DFT results

DFT (r2SCAN) predicts that CoAg7 (I4/mmm) has a magnetization M of 0.00 μB/atom.
SOGGA11 predicts that RbTlRuF6 (F-43m) has a magnetization M of 0.22 μB/atom.